Relaxed structures from a DFT study of these cases:
- an O vacancy with 2 N in place of 2 O beside it near the interface of Al2O3 on GaN(0001)
- an O vacancy near the interface of Al2O3 on GaN(0001)

They can include metastable forms and reference structures, such as a clean host or a free molecule. Learned potentials proposed many of the starting structures, and made any amorphous part.

A periodic cell (Al52Ga75H4N77O76, charge +3, net moment 1 μB), relaxed in r2SCAN:
284
Lattice="11.4785 0 0 -0.4415 11.47 0 -0.3313 -0.3754 23.6772" pbc="T T T"
N 3.417 0.874 0.006
N 5.579 3.234 0.016
N 8.73 2.446 0.132
N 10.948 4.791 0.083
N 7.838 5.491 0.065
N 6.931 8.541 0.13
N 0.789 10.099 0.105
N 6.522 0.155 0.235
N 0.332 1.686 0.206
N 2.52 4.006 0.172
N 4.729 6.268 0.234
N 3.857 9.337 0.182
N 1.657 7.06 0.274
N 10.022 7.835 0.295
N 9.141 10.878 0.276
Ga 5.154 1.472 0.71
Ga 2.15 2.18 0.748
Ga 7.346 3.722 0.712
Ga 10.471 3.017 0.764
Ga 4.312 4.461 0.818
Ga 1.192 5.244 0.831
Ga 9.574 5.993 0.801
Ga 6.542 6.75 0.81
Ga 5.635 9.812 0.819
Ga 2.543 10.626 0.797
Ga 10.94 11.347 0.831
Ga 8.284 0.716 0.858
Ga 3.445 7.562 0.869
Ga 0.318 8.35 0.862
Ga 8.654 9.078 0.888
N 5.18 1.43 2.689
N 2.11 2.188 2.705
N 10.497 2.967 2.719
N 7.387 3.72 2.697
N 2.54 10.61 2.743
N 8.276 0.674 2.783
N 4.308 4.482 2.761
N 1.216 5.257 2.768
N 9.603 6.004 2.754
N 6.522 6.779 2.757
N 3.425 7.551 2.794
N 0.341 8.321 2.79
N 8.703 9.078 2.809
N 5.632 9.835 2.759
N 10.941 11.366 2.759
Ga 6.498 0.162 3.374
Ga 3.43 0.924 3.371
Ga 0.345 1.691 3.365
Ga 8.723 2.469 3.365
Ga 5.636 3.2 3.362
Ga 2.542 3.969 3.378
Ga 10.931 4.74 3.395
Ga 7.833 5.491 3.374
Ga 4.758 6.265 3.394
Ga 1.66 7.035 3.418
Ga 10.041 7.793 3.394
Ga 6.942 8.559 3.423
Ga 3.865 9.342 3.402
Ga 0.787 10.104 3.415
Ga 9.166 10.867 3.402
N 6.509 0.148 5.327
N 3.426 0.916 5.328
N 0.351 1.677 5.32
N 8.733 2.447 5.321
N 5.638 3.204 5.321
N 2.55 3.971 5.338
N 7.84 5.503 5.331
N 10.054 7.795 5.348
N 9.181 10.855 5.348
N 10.944 4.733 5.35
N 4.763 6.275 5.351
N 1.668 7.029 5.366
N 6.957 8.564 5.372
N 3.868 9.333 5.354
N 0.787 10.092 5.359
Ga 8.282 0.654 5.94
Ga 7.405 3.717 5.944
Ga 5.19 1.423 5.957
Ga 2.108 2.189 5.967
Ga 10.502 2.938 5.954
Ga 4.32 4.486 5.952
Ga 1.233 5.242 5.982
Ga 9.607 6.007 5.953
Ga 6.528 6.777 5.987
Ga 3.437 7.547 5.977
Ga 0.34 8.306 5.977
Ga 8.733 9.074 5.978
Ga 5.631 9.842 5.986
Ga 2.549 10.607 5.985
Ga 10.944 11.371 5.976
N -0.077 -0.109 7.937
N 8.287 0.625 7.889
N 5.187 1.42 7.911
N 2.114 2.194 7.934
N 10.512 2.916 7.914
N 7.412 3.71 7.898
N 4.333 4.503 7.918
N 9.614 5.997 7.906
N 3.441 7.546 7.942
N 0.349 8.298 7.936
N 8.746 9.068 7.943
N 5.629 9.836 7.95
N 2.548 10.601 7.945
N 1.247 5.239 7.962
N 6.544 6.785 7.965
Ga 6.524 0.16 8.544
Ga 8.723 2.403 8.485
Ga 5.644 3.203 8.505
Ga 10.928 4.712 8.495
Ga 7.864 5.478 8.544
Ga 10.063 7.771 8.54
Ga 3.426 0.915 8.562
Ga 0.367 1.659 8.576
Ga 2.596 3.96 8.552
Ga 4.768 6.284 8.551
Ga 1.68 7.045 8.552
Ga 6.977 8.591 8.56
Ga 3.862 9.329 8.578
Ga 0.788 10.076 8.574
Ga 9.192 10.863 8.554
N 8.706 2.369 10.413
N 5.641 3.204 10.447
N 6.506 0.179 10.495
N 3.401 0.922 10.525
N 10.935 4.675 10.451
N 7.873 5.458 10.531
N 10.065 7.734 10.498
N 0.792 10.041 10.541
N 9.223 10.866 10.512
N 0.38 1.653 10.585
N 2.651 3.975 10.558
N 4.801 6.319 10.551
N 1.691 7.035 10.551
N 6.987 8.627 10.563
N 3.842 9.325 10.556
Ga 1.24 5.213 10.93
Ga 10.427 2.878 10.985
Ga 7.412 3.638 11.049
Ga 6.6 6.806 11.035
Ga 5.176 1.444 11.085
Ga 4.438 4.521 11.126
Ga 9.659 5.941 11.141
Ga 0.321 8.273 11.145
Ga 8.803 9.099 11.076
Ga 5.606 9.903 11.118
Ga -0.063 -0.146 11.201
Ga 8.282 0.623 11.202
Ga 2.139 2.212 11.196
Ga 3.454 7.55 11.181
Ga 2.52 10.614 11.181
H 8.306 0.473 12.738
O 7.349 3.146 12.846
O 1.012 5.196 12.783
O 4.902 1.627 12.945
O 10.287 2.974 12.873
O 5.197 4.655 12.929
O 9.127 8.912 12.947
O 5.167 10.138 12.934
O 9.528 6.039 13.028
O 6.809 7.002 12.967
O -0.271 10.962 13.045
O 2.493 10.965 13.023
O 1.824 2.578 13.125
O 0.278 8.081 13.1
N 3.181 7.235 13.194
Al 0.385 3.634 13.438
Al 8.477 7.396 13.527
Al 1.343 6.735 13.587
Al 5.69 3.055 13.751
Al 4.49 -0.018 13.884
Al 8.753 3.035 13.915
Al 5.65 6.034 13.904
Al 10.67 9.472 13.889
Al 1.617 -0.157 14.241
Al 5.103 8.96 14.193
N 4.114 7.169 14.251
Al 2.79 2.53 14.663
O -0.376 4.304 14.815
O 8.804 1.502 14.858
O 4.26 3.466 14.931
Al 9.891 5.61 14.854
O 8.585 4.459 15.013
O 6.654 8.789 15.045
O 5.677 0.507 15.105
O 3.167 0.823 15.098
O 0.682 9.803 15.145
O 9.49 10.294 15.144
O 0.529 0.975 15.173
O 1.525 6.15 15.237
O 9.143 7.286 15.152
O 3.95 9.78 15.165
O 6.707 2.934 15.265
Al 10.257 0.584 15.389
O 6.423 5.976 15.532
Al 7.169 1.2 15.688
O 1.689 3.274 15.809
Al 8.015 9.683 15.91
Al 3.011 6.697 15.962
Al 0.583 4.765 16.219
Al 7.317 4.27 16.291
Al 6.57 7.548 16.351
O 10.733 6.036 16.476
Al 4.662 0.907 16.582
O 7.419 11.144 16.618
Al 4.373 3.962 16.659
Al 0.728 2.025 16.764
O 2.435 8.213 16.751
Al 0.917 9.217 16.772
Al 3.856 9.328 16.841
O 10.464 1.405 16.93
O 3.386 5.373 16.998
Al 9.684 7.402 16.965
O 8.006 8.277 17.094
O 6.273 1.46 17.291
O 3.903 2.38 17.313
O 5.107 8.014 17.266
O 10.725 8.832 17.285
O 5.939 4.393 17.484
O 0.027 3.608 17.576
O 8.658 4.008 17.628
O 3.97 10.895 17.606
Al 9.726 2.588 17.985
Al 7.271 0.396 18.165
O 1.615 1.463 18.231
O 1.459 9.911 18.386
O 9.575 6.829 18.709
O 8.568 1.349 18.759
Al 10.334 9.505 18.921
Al 3.307 2.335 18.982
Al 8.974 5.161 18.964
Al 4.939 7.65 19.066
O 8.696 10.122 19.226
Al 1.578 0.025 19.272
O 2.188 3.781 19.256
Al 5.8 4.562 19.283
O 1.556 6.617 19.331
O 3.637 8.842 19.312
O 5.971 10.792 19.282
O -0.61 11.139 19.266
Al 0.387 3.492 19.425
O 4.535 5.966 19.37
O 10.635 2.249 19.529
Al 4.146 10.709 19.472
Al 2.839 5.388 19.569
Al 1.789 8.453 19.558
O 3.402 0.621 19.709
Al 9.896 0.629 19.695
O 10.634 4.84 19.665
Al -0.32 6.616 19.744
O 4.775 3.204 19.766
O 7.439 5.059 19.811
O 6.431 8.058 19.83
O -0.065 8.413 19.808
Al 7.164 9.611 19.806
O 1.551 -0.26 21.174
O 0.603 3.624 21.33
O 9.31 0.625 21.4
O 6.703 2.063 21.39
O 2.969 5.19 21.394
O 1.909 8.662 21.38
O 3.951 10.571 21.352
O 10.76 6.372 21.522
O 3.369 2.304 21.635
Al 5.212 2.913 21.637
O 8.934 3.843 21.607
O 5.727 4.773 21.584
O 7.319 9.67 21.567
Al 3.153 0.472 21.728
O 8.005 6.903 21.691
O 4.766 7.631 21.684
O 10.094 9.284 21.743
Al 10.609 4.526 21.84
Al 7.547 5.095 21.751
Al 8.322 2.124 21.932
Al 6.603 8.043 21.883
Al 0.454 9.672 21.897
Al 2.233 3.645 22.002
Al 3.56 8.961 22.014
Al 4.438 5.898 22.08
Al 8.783 10.471 22.137
Al 9.614 7.545 22.154
H 6.216 -0.229 22.89
H -0.004 1.29 22.862
H 1.317 6.703 22.93

A periodic cell (Al52Ga75H4N77O76, charge +3, net moment 1 μB), relaxed in r2SCAN:
284
Lattice="11.4785 0 0 -0.4415 11.47 0 -0.3313 -0.3754 23.6772" pbc="T T T"
N 3.421 0.867 -0.002
N 5.581 3.227 0.01
N 8.732 2.439 0.132
N 2.525 4.004 0.148
N 10.947 4.785 0.089
N 7.839 5.485 0.063
N 6.931 8.539 0.125
N 0.793 10.091 0.094
N 6.524 0.151 0.235
N 0.335 1.681 0.203
N 4.726 6.263 0.204
N 3.86 9.331 0.179
N 1.658 7.055 0.267
N 10.024 7.831 0.295
N 9.147 10.875 0.281
Ga 5.156 1.468 0.708
Ga 2.155 2.181 0.735
Ga 7.347 3.718 0.711
Ga 10.473 3.011 0.766
Ga 4.312 4.46 0.804
Ga 1.197 5.238 0.823
Ga 9.574 5.99 0.803
Ga 6.536 6.745 0.797
Ga 5.637 9.809 0.817
Ga 2.545 10.62 0.791
Ga 10.949 11.342 0.829
Ga 8.286 0.712 0.861
Ga 3.448 7.554 0.859
Ga 0.32 8.346 0.861
Ga 8.655 9.073 0.888
N 5.179 1.43 2.687
N 2.112 2.19 2.696
N 10.498 2.966 2.719
N 7.387 3.721 2.695
N 4.307 4.484 2.749
N 6.519 6.78 2.746
N 2.54 10.61 2.739
N 8.276 0.674 2.784
N 1.217 5.256 2.761
N 9.603 6.005 2.754
N 3.425 7.551 2.785
N 0.341 8.321 2.788
N 8.702 9.078 2.807
N 5.631 9.836 2.756
N 10.945 11.365 2.759
Ga 6.497 0.162 3.374
Ga 3.428 0.925 3.368
Ga 0.348 1.692 3.362
Ga 8.723 2.471 3.363
Ga 5.634 3.203 3.357
Ga 2.544 3.97 3.373
Ga 10.933 4.741 3.392
Ga 7.831 5.494 3.37
Ga 4.757 6.266 3.389
Ga 1.661 7.034 3.415
Ga 10.042 7.794 3.394
Ga 6.94 8.558 3.42
Ga 3.864 9.342 3.398
Ga 0.79 10.103 3.417
Ga 9.168 10.867 3.4
N 6.506 0.152 5.327
N 3.423 0.919 5.328
N 0.351 1.682 5.319
N 8.733 2.454 5.319
N 5.635 3.213 5.318
N 2.548 3.977 5.334
N 10.943 4.739 5.348
N 7.836 5.513 5.326
N 4.759 6.282 5.346
N 10.052 7.801 5.348
N 9.181 10.859 5.346
N 1.666 7.033 5.363
N 6.953 8.57 5.369
N 3.864 9.337 5.35
N 0.788 10.095 5.362
Ga 8.282 0.66 5.932
Ga 7.404 3.726 5.938
Ga 11.386 -0.095 5.974
Ga 5.188 1.432 5.951
Ga 2.108 2.197 5.966
Ga 10.502 2.945 5.952
Ga 4.316 4.497 5.951
Ga 1.232 5.248 5.984
Ga 9.604 6.013 5.95
Ga 6.523 6.784 5.988
Ga 3.433 7.553 5.979
Ga 0.34 8.308 5.98
Ga 8.728 9.078 5.977
Ga 5.624 9.844 5.987
Ga 2.55 10.61 5.99
N -0.079 -0.101 7.937
N 8.285 0.636 7.88
N 5.185 1.437 7.906
N 2.115 2.205 7.937
N 10.513 2.925 7.914
N 7.414 3.726 7.89
N 4.326 4.522 7.916
N 9.609 6.006 7.903
N 3.433 7.556 7.941
N 0.345 8.303 7.94
N 8.738 9.076 7.942
N 1.243 5.249 7.963
N 6.535 6.798 7.963
N 5.616 9.842 7.953
N 2.549 10.607 7.957
Ga 6.521 0.169 8.526
Ga 8.719 2.415 8.477
Ga 5.644 3.227 8.488
Ga 10.925 4.726 8.496
Ga 7.857 5.497 8.545
Ga 10.056 7.779 8.541
Ga 9.185 10.871 8.546
Ga 3.427 0.926 8.557
Ga 0.367 1.667 8.571
Ga 2.592 3.975 8.559
Ga 4.759 6.304 8.568
Ga 1.68 7.052 8.572
Ga 6.966 8.601 8.567
Ga 3.854 9.323 8.604
Ga 0.784 10.081 8.572
N 8.703 2.383 10.406
N 5.647 3.243 10.428
N 10.925 4.689 10.45
N 6.501 0.195 10.471
N 3.413 0.938 10.532
N 7.863 5.486 10.529
N 10.051 7.747 10.498
N 0.783 10.049 10.546
N 9.212 10.876 10.504
N 0.386 1.658 10.586
N 2.646 3.992 10.57
N 4.789 6.347 10.555
N 1.684 7.043 10.563
N 6.967 8.65 10.57
N 3.822 9.31 10.594
Ga 5.197 1.489 11.025
Ga 10.43 2.89 10.966
Ga 7.418 3.668 11.04
Ga 1.23 5.227 10.954
Ga 4.44 4.554 11.127
Ga 9.646 5.955 11.149
Ga 6.581 6.826 11.065
Ga 0.311 8.271 11.143
Ga 8.784 9.108 11.072
Ga 5.579 9.922 11.122
Ga -0.077 -0.141 11.183
Ga 8.272 0.635 11.184
Ga 2.141 2.229 11.198
Ga 2.514 10.621 11.16
Ga 3.436 7.53 11.309
H 8.275 0.468 12.723
O 7.378 3.163 12.838
O 0.938 5.194 12.801
O 4.915 1.781 12.917
O 10.305 2.942 12.856
O 5.258 4.714 12.893
O 9.089 8.925 12.941
O 5.127 10.375 12.893
O 9.484 6.034 13.037
O 6.788 7.035 12.98
O -0.318 10.929 13.039
O 2.447 11.093 13.013
O 1.845 2.6 13.142
O 0.217 8.068 13.095
N 3.085 7.143 13.255
Al 0.378 3.627 13.451
Al 8.442 7.412 13.541
Al 1.289 6.731 13.617
Al 4.445 0.236 13.697
Al 5.728 3.179 13.732
Al 8.787 3.035 13.891
Al 5.583 6.121 13.919
Al 10.632 9.416 13.872
Al 1.095 11.239 14.182
N 3.914 6.84 14.312
Al 5.506 9.891 14.509
Al 2.823 2.603 14.67
O 8.838 1.494 14.831
O 11.035 4.241 14.829
O 4.263 3.591 14.944
Al 9.849 5.595 14.852
O 5.843 0.204 14.982
O 8.536 4.442 14.999
O 3.401 0.933 15.108
O 9.2 7.328 15.141
O 6.839 8.915 15.061
O 0.71 9.759 15.136
O 0.608 0.947 15.175
O 9.569 10.301 15.161
O 6.674 2.866 15.254
O 1.377 6.128 15.291
O 4.044 9.492 15.251
Al 10.308 0.59 15.359
O 6.438 6.02 15.524
Al 7.215 1.159 15.642
O 1.679 3.275 15.814
Al 2.914 6.608 15.976
Al 8.186 9.665 16.029
Al 0.507 4.733 16.234
Al 7.289 4.252 16.281
Al 6.564 7.6 16.312
O 10.619 5.94 16.521
Al 4.606 0.858 16.582
O 7.497 11.14 16.627
Al 4.333 3.972 16.699
Al 0.752 2.011 16.775
O 2.389 8.125 16.82
Al 0.919 9.182 16.774
O 10.488 1.402 16.9
Al 3.845 9.199 16.923
Al 9.677 7.362 16.997
O 3.277 5.335 17.138
O 8.026 8.229 17.131
O 6.238 1.361 17.19
O 3.907 2.367 17.325
O 5.171 7.984 17.333
O 10.715 8.808 17.29
O 5.92 4.379 17.474
O 0.023 3.577 17.592
O 8.643 3.983 17.622
O 3.945 10.844 17.585
Al 9.738 2.578 17.968
Al 7.269 0.382 18.142
O 1.629 1.42 18.215
O 1.453 9.888 18.386
O 8.558 1.347 18.731
O 9.586 6.825 18.751
Al 10.338 9.48 18.939
Al 3.317 2.312 19
Al 8.983 5.147 18.955
Al 4.983 7.627 19.106
O 8.694 10.119 19.209
Al 1.577 -0.003 19.269
O 2.18 3.732 19.272
Al 5.814 4.548 19.288
O 1.547 6.592 19.32
O 3.65 8.818 19.271
O 5.969 10.787 19.262
O -0.615 11.12 19.264
Al 0.379 3.471 19.448
Al 2.854 5.362 19.449
O 4.569 5.948 19.383
O 10.631 2.222 19.519
Al 1.797 8.422 19.543
Al 4.143 10.685 19.458
O 3.41 0.598 19.702
Al 9.884 0.61 19.682
O 10.635 4.82 19.667
O 4.794 3.181 19.755
O 7.451 5.049 19.806
Al -0.311 6.595 19.761
O -0.054 8.398 19.826
Al 7.167 9.625 19.823
O 6.46 8.063 19.874
O 1.557 -0.278 21.166
O 0.592 3.599 21.338
O 2.973 5.174 21.334
O 3.957 10.549 21.338
O 9.308 0.616 21.39
O 6.705 2.042 21.387
O 1.923 8.644 21.365
O 10.764 6.355 21.533
O 3.374 2.289 21.617
Al 5.218 2.9 21.635
O 8.934 3.831 21.609
O 5.735 4.756 21.574
O 7.323 9.683 21.579
Al 3.16 0.457 21.721
O 8.01 6.893 21.698
O 4.765 7.622 21.665
O 10.092 9.275 21.737
Al 7.552 5.088 21.752
Al 8.323 2.113 21.933
Al 10.606 4.512 21.852
Al 6.611 8.042 21.88
Al 0.461 9.65 21.883
Al 2.241 3.647 21.969
Al 4.428 5.883 22.041
Al 3.564 8.947 22.015
Al 8.793 10.47 22.146
Al 9.617 7.534 22.156
H 6.223 -0.232 22.89
H -0.004 1.288 22.858
H 1.316 6.698 22.924

A periodic cell (Al52Ga75H4N77O76, charge +4), relaxed in r2SCAN:
284
Lattice="11.4785 0 0 -0.4415 11.47 0 -0.3313 -0.3754 23.6772" pbc="T T T"
N 3.426 0.863 0.002
N 5.583 3.225 0.011
N 8.734 2.439 0.136
N 10.95 4.782 0.095
N 7.841 5.483 0.068
N 6.931 8.535 0.127
N 0.797 10.092 0.103
N 6.527 0.15 0.236
N 0.338 1.679 0.208
N 2.526 3.995 0.168
N 4.732 6.262 0.222
N 3.863 9.327 0.183
N 1.661 7.052 0.273
N 10.029 7.831 0.299
N 9.152 10.873 0.289
Ga 5.16 1.466 0.711
Ga 2.156 2.172 0.747
Ga 7.35 3.716 0.715
Ga 10.475 3.008 0.771
Ga 4.316 4.455 0.814
Ga 1.198 5.236 0.831
Ga 9.576 5.99 0.805
Ga 6.543 6.743 0.807
Ga 5.64 9.809 0.819
Ga 2.55 10.618 0.798
Ga 10.951 11.342 0.837
Ga 8.288 0.711 0.863
Ga 3.449 7.552 0.867
Ga 0.324 8.345 0.865
Ga 8.659 9.072 0.89
N 5.181 1.431 2.689
N 2.112 2.188 2.704
N 10.499 2.967 2.723
N 7.388 3.721 2.697
N 2.542 10.611 2.743
N 8.277 0.676 2.786
N 4.309 4.485 2.757
N 1.218 5.257 2.768
N 9.604 6.006 2.756
N 6.521 6.782 2.753
N 3.426 7.552 2.792
N 0.343 8.323 2.792
N 8.703 9.079 2.809
N 5.633 9.837 2.758
N 10.946 11.367 2.764
Ga 6.498 0.164 3.372
Ga 3.431 0.926 3.37
Ga 0.347 1.694 3.366
Ga 8.723 2.472 3.363
Ga 5.636 3.203 3.358
Ga 2.544 3.971 3.374
Ga 10.932 4.742 3.392
Ga 7.833 5.495 3.37
Ga 4.759 6.268 3.39
Ga 1.661 7.035 3.417
Ga 10.042 7.796 3.392
Ga 6.941 8.561 3.42
Ga 3.865 9.343 3.398
Ga 0.79 10.105 3.417
Ga 9.168 10.869 3.399
N 6.505 0.158 5.327
N 3.423 0.925 5.33
N 0.349 1.688 5.323
N 8.732 2.458 5.32
N 5.635 3.216 5.32
N 2.546 3.98 5.336
N 10.94 4.742 5.349
N 7.836 5.516 5.327
N 4.759 6.286 5.348
N 10.05 7.805 5.347
N 9.18 10.864 5.346
N 1.663 7.037 5.367
N 6.953 8.575 5.369
N 3.863 9.342 5.352
N 0.786 10.101 5.363
Ga 8.281 0.665 5.929
Ga 5.188 1.436 5.949
Ga 7.404 3.73 5.934
Ga 4.315 4.499 5.942
Ga 9.604 6.018 5.945
Ga 11.383 -0.089 5.969
Ga 2.106 2.2 5.962
Ga 10.5 2.95 5.95
Ga 1.228 5.25 5.976
Ga 6.525 6.789 5.979
Ga 3.431 7.557 5.97
Ga 0.335 8.315 5.972
Ga 8.729 9.084 5.971
Ga 5.625 9.851 5.976
Ga 2.547 10.617 5.982
N -0.083 -0.091 7.935
N 8.283 0.644 7.88
N 5.183 1.444 7.909
N 2.112 2.213 7.936
N 10.507 2.933 7.916
N 7.413 3.734 7.89
N 4.323 4.526 7.912
N 9.607 6.015 7.901
N 3.428 7.564 7.942
N 0.338 8.314 7.936
N 8.737 9.087 7.94
N 5.615 9.852 7.946
N 1.236 5.252 7.962
N 6.536 6.807 7.96
N 2.544 10.618 7.952
Ga 6.52 0.176 8.518
Ga 3.424 0.936 8.549
Ga 8.716 2.422 8.474
Ga 5.644 3.235 8.478
Ga 2.588 3.981 8.545
Ga 10.915 4.732 8.492
Ga 7.857 5.504 8.534
Ga 4.762 6.306 8.537
Ga 1.666 7.056 8.539
Ga 10.049 7.787 8.532
Ga 9.184 10.881 8.541
Ga 0.363 1.677 8.564
Ga 6.966 8.614 8.55
Ga 3.854 9.341 8.574
Ga 0.779 10.093 8.559
N 8.697 2.392 10.409
N 5.647 3.256 10.427
N 6.497 0.201 10.47
N 3.411 0.951 10.534
N 10.912 4.701 10.456
N 7.858 5.498 10.523
N 4.79 6.352 10.542
N 1.663 7.046 10.546
N 10.043 7.757 10.495
N 0.781 10.064 10.538
N 9.212 10.892 10.505
N 0.382 1.673 10.582
N 2.642 4.004 10.565
N 6.967 8.668 10.556
N 3.82 9.331 10.578
Ga 1.216 5.227 10.934
Ga 5.199 1.5 11.007
Ga 10.423 2.897 10.965
Ga 7.418 3.682 11.033
Ga 6.588 6.847 11.034
Ga 4.435 4.559 11.107
Ga 0.299 8.292 11.114
Ga 8.784 9.125 11.064
Ga 5.583 9.929 11.114
Ga 2.507 10.637 11.148
Ga -0.078 -0.123 11.179
Ga 8.268 0.645 11.18
Ga 2.135 2.241 11.187
Ga 9.632 5.97 11.155
Ga 3.422 7.543 11.164
H 8.249 0.486 12.722
O 7.368 3.213 12.842
O 0.962 5.197 12.798
O 4.949 1.784 12.91
O 10.298 2.944 12.859
O 5.225 4.75 12.905
O 6.793 7.087 12.949
O 9.104 8.959 12.935
O 5.121 10.346 12.904
O 9.465 6.064 13.05
O -0.292 10.96 13.037
O 2.475 11.063 13.016
O 1.844 2.601 13.137
O 0.217 8.106 13.082
N 3.047 7.114 13.238
Al 0.374 3.624 13.454
Al 1.174 6.733 13.627
Al 8.438 7.468 13.561
Al 4.468 0.249 13.663
Al 5.722 3.198 13.731
Al 8.775 3.037 13.891
Al 5.637 6.155 13.882
Al 10.64 9.457 13.863
Al 1.563 -0.204 14.187
N 3.824 6.834 14.184
Al 5.542 9.838 14.505
Al 2.809 2.6 14.671
O 8.827 1.489 14.824
O 11.013 4.269 14.811
O 4.257 3.583 14.924
Al 9.808 5.604 14.864
O 5.787 0.123 15.015
O 8.5 4.44 15.02
O 6.931 8.917 15.026
O 3.389 0.919 15.086
O 9.217 7.346 15.15
O 0.749 9.78 15.14
O 0.615 0.967 15.171
O 9.6 10.319 15.161
Al 10.315 0.608 15.348
O 6.66 2.82 15.25
O 1.34 6.155 15.288
O 4.237 9.095 15.294
O 6.361 6.095 15.493
Al 7.201 1.11 15.634
O 1.656 3.29 15.795
Al 2.857 6.618 16.005
Al 8.233 9.663 16.037
Al 0.47 4.725 16.239
Al 7.316 4.149 16.331
Al 6.557 7.635 16.326
O 10.591 5.925 16.536
Al 4.593 0.845 16.583
O 7.5 11.128 16.616
Al 4.35 3.97 16.678
Al 0.752 2.013 16.779
O 2.375 8.126 16.837
Al 0.919 9.212 16.789
O 10.489 1.4 16.895
Al 9.676 7.364 17.015
Al 3.893 9.112 16.997
O 3.31 5.336 17.059
O 8.036 8.238 17.141
O 6.232 1.332 17.186
O 3.903 2.365 17.306
O 10.713 8.817 17.289
O 5.228 7.95 17.441
O 5.933 4.367 17.465
O 3.938 10.8 17.53
O 0.02 3.569 17.595
O 8.648 3.949 17.642
Al 9.746 2.555 17.986
Al 7.276 0.363 18.14
O 1.631 1.424 18.215
O 1.455 9.893 18.4
O 8.561 1.329 18.733
O 9.583 6.818 18.761
Al 10.335 9.477 18.949
Al 3.323 2.313 18.993
Al 8.984 5.137 18.966
Al 4.991 7.602 19.194
O 3.648 8.81 19.25
O 8.69 10.121 19.213
O 5.96 10.765 19.247
Al 1.578 0.002 19.277
O 2.185 3.736 19.268
Al 5.811 4.539 19.292
O 1.555 6.583 19.343
O -0.613 11.116 19.27
O 4.547 5.918 19.392
Al 4.137 10.674 19.447
O 10.639 2.209 19.527
Al 0.383 3.464 19.457
Al 2.84 5.352 19.551
Al 1.788 8.42 19.551
O 3.422 0.592 19.676
Al 9.884 0.598 19.696
O 10.639 4.812 19.666
O 4.798 3.167 19.75
O 7.445 5.046 19.803
Al -0.312 6.586 19.769
O -0.056 8.384 19.813
Al 7.168 9.623 19.837
O 6.481 8.054 19.924
O 1.565 -0.27 21.168
O 0.597 3.595 21.343
O 3.954 10.539 21.328
O 9.313 0.615 21.4
O 6.71 2.037 21.385
O 2.971 5.158 21.384
O 1.919 8.649 21.367
O 10.772 6.347 21.538
O 3.376 2.279 21.614
Al 5.223 2.892 21.641
O 8.937 3.83 21.608
O 5.736 4.75 21.577
O 4.75 7.609 21.642
O 7.328 9.692 21.592
Al 3.167 0.451 21.728
O 8.023 6.886 21.708
O 10.102 9.277 21.735
Al 7.555 5.085 21.759
Al 8.326 2.112 21.939
Al 10.61 4.507 21.863
Al 6.626 8.041 21.887
Al 0.465 9.662 21.897
Al 2.237 3.621 21.999
Al 3.56 8.944 22.023
Al 4.436 5.873 22.069
Al 9.628 7.531 22.161
Al 8.801 10.47 22.157
H 6.229 -0.234 22.892
H -0.001 1.284 22.864
H 1.318 6.694 22.93
